DFT results

Within N12, AlPS2Se2 (P1, triclinic) is found to have an ε∞ (isotropic average) of 5.545 and a static refractive index n(0) averaged over directions of 2.355.

BeO (F-43m, cubic) was studied in HLE16, where its ε∞ (isotropic average) equals 2.806, its static refractive index n(0) averaged over directions equals 1.675 and its Δn (ne − no) equals 0.000. As measured, BeO (bromellite (wurtzite type), P63mc) has a refractive index of 1.719 (at 589 nm). As measured, BeO (bromellite, P63mc) has a size of the birefringence of 0.015 (at 589 nm). As measured, BeO (wurtzite, P63mc) has an electronic permittivity of 2.95.

Hf2BiNaO6 (R3, rhombohedral) (uniaxial [11-20] strain of +3%) was studied in r2SCAN+D3(BJ)-ATM, where its ε∞ (isotropic average) equals 4.599 and its static refractive index n(0) averaged over directions equals 2.145.

Within r²SCAN, Rh2Ti2AsP (P-4m2, tetragonal) (remark: doubtful) is found to have an ε∞ (isotropic average) of 16.57 and a static refractive index n(0) averaged over directions of 4.071.

Within r2SCAN+D3(BJ)-ATM, Be3Sr3SbAs2H3 (R3, rhombohedral) is found to have an ε∞ (isotropic average) of 8.039 and a static refractive index n(0) averaged over directions of 2.835.

vacancy-ordered double perovskite TiRb2Br6 was studied in r2SCAN+D3(BJ), where its ε∞ (isotropic average) equals 3.900, its static refractive index n(0) averaged over directions equals 1.975 and its Δn (ne − no) equals 0.000.

Within GGA-PBEsol, Sc2S3 (C2/m) (-2.25% uniaxial strain along [010]) (remark: doubtful) is found to have an ε∞ (isotropic average) of 8.627 and a static refractive index n(0) averaged over directions of 2.937.

TiSrO3 (P2_1/m, monoclinic) (uniaxial [001] strain of -1.5%) was studied in r2SCAN+D3(BJ)-ATM, where its ε∞ (isotropic average) equals 3.366 and its static refractive index n(0) averaged over directions equals 1.835. In the lab, unstrained TiSrO3 (Pm-3m) shows a refractive index of 2.41 (visible light). In the lab, unstrained TiSrO3 (perovskite, Pm-3m) shows an electronic permittivity of 5.2.

Within GGA-PBEsol, Cs4H3Br (Pmmm) is found to have an ε∞ (isotropic average) of 2.994 and a static refractive index n(0) averaged over directions of 1.730.

Within r²SCAN, Na3TlI4 (Cmmm) is found to have an ε∞ (isotropic average) of 3.653 and a static refractive index n(0) averaged over directions of 1.911.

Cd3Zn4Se7 (R3) was studied in GGA-PBEsol (remark: doubtful), where its ε∞ (isotropic average) equals 7.758 and its static refractive index n(0) averaged over directions equals 2.785.

Within GGA-PBEsol, Zn4Se2STe (Cm, monoclinic) (remark: doubtful) is found to have an ε∞ (isotropic average) of 7.496 and a static refractive index n(0) averaged over directions of 2.738.